According to HSE06, Cs$_{2}$H$_{2}$SSe (P$\bar{1}$, No. 2) (P$\bar{1}$ site ordering, fraction of unlike pairs = 100%) (remark: doubtful: it includes the strain energy of another functional's geometry) has an energy relative to the P1 order of -1.229 meV/atom.

At the LDA level, AgHgLiS$_{3}$SnTe (Cm, No. 8) (remark: doubtful: it includes the strain energy of another functional's geometry) shows an energy relative to the P1 order of 41.22 meV/atom.

At the HSE06 level, Zn2In2GaGe (P-1) (P-1 order with 33% unlike pairs) (remark: doubtful: it includes the strain energy of another functional's geometry) shows an energy relative to the P1 order of 4.072 meV/atom.

According to PET-OMAD-S (machine-learned potential), Cd$_{2}$SSe$_{3}$Sn (Cm, No. 8) (Cm site ordering, fraction of unlike pairs = 67%) has an energy relative to the P1 order of 9.261 meV/atom.